Computed values

With PBEsol, we obtain for rhombohedral AlBNSb (space group R3m) an average DOS within approximately ±0.2 eV of the Fermi level of 0.145 states/eV per atom and a mean magnitude of the group velocity on the Fermi surface of 5.379 10⁵ m/s.